Calculations on AlLa₂Mg (space group Imm2, #44) with DFT-r2SCAN yield a states at the Fermi level per eV per atom of its element (La 5d) of 1.16, a states at the Fermi level per eV per atom of its element (La 4f) of 0.12 and a states at the Fermi level per eV per atom of its element (Al 3p) of 0.58.

Calculations on O₈P₂U (space group C2/m, #12) with r2SCAN + SOC yield a r2SCAN gap with the coupling of 1.44 eV.

With DFT-r2SCAN, we obtain for As₄Hf₃NiPd₃ (space group Pm, #6) a resistivity times mean free path along worst axis of 408 ×10⁻¹⁶ Ω m².

Calculations on TiCoNiZn (space group F-43m) with DFT-r2SCAN yield a nearest neighbours (Co–Zn) of 2.52 Å and a nearest neighbours (Ti–Ni) of 2.52 Å.

With DFT-HSE06, we obtain for AlFe₂O₄ (space group I4̄m2, #119) a computed least direct gap of 0.54 eV.

Calculations on ScCo8 (space group I4/mmm) with DFT-r2SCAN yield a resistivity times mean free path along worst axis of 17.6 ×10⁻¹⁶ Ω m² and a spin polarisation of current of 55 %.

With DFT-r2SCAN, we obtain for MgTi2CoIr2Ga2 (space group P-4m2) a plasma frequency of 2.37 eV, a rms Fermi velocity of 2.57 ×10⁵ m/s, a resistivity times mean free path of 24.2 ×10⁻¹⁶ Ω m², a lowest plasma frequency of 2.30 eV, a highest plasma frequency of 2.40 eV and a resistivity times mean free path along best axis of 23.2 ×10⁻¹⁶ Ω m².

Calculations on Ba₃LiO₆Os (space group R3̄c, #167) with DFT-r2SCAN yield a computed least direct gap of 1.54 eV and a computed band gap with spin-orbit coupling of 1.20 eV.